Calculated properties

HfGe2TiO8 in C2/m, same cell size and shape as HfZr2TiO8 by PBEsol (remark: doubtful) => average high-frequency dielectric constant 6.194, long-wavelength index of refraction (isotropic average) 2.489
W2SeTe3 in P-3m1 by LDA => hole conductivity effective mass (directional harmonic mean) 0.562 mₑ